DFT results

[r2SCAN+rVV10] α-cristobalite SiO2(101) with 4.9 single silanols per nm², reaction O-H* + HfCl4 → O-HfCl3* + HCl, 1.63 nm² cell: final-state (FS) bond length of the new Hf–O bond = 1.91 Å
[r2SCAN+rVV10] OH-terminated amorphous HfO₂ (6.7 OH nm⁻²), reaction O-H* + HfCp(NMe2)3 → O-Hf(NMe2)3* + CpH (HfCp(NMe2)3 = (cyclopentadienyl)tris(dimethylamido)hafnium), surface cell area 1.19 nm² (remark: one patch of a glass that a learned potential made; other bonds change too): final-state (FS) bond length of the new Hf–O bond = 1.93 Å